DFT (PBEsol) run on Al5P2As2Sb (space group I-4m2, No. 119) finished: volume = 23.0 Å³/atom
DFT (PBEsol) run on KSc2AgO4 (space group C2/m), +1.5% uniaxial strain along [100] finished: volume = 13.2 Å³/atom